First-principles data

## tetragonal HgInPd$_{10}$Se$_{2}$ [I4/mmm]
vdW-DF results
remark: doubtful: it includes the strain energy of another functional's geometry
mixing energy relative to Pd$_{5}$InSe and Pd$_{5}$HgSe in the P4/mmm structure: -5.302 meV/atom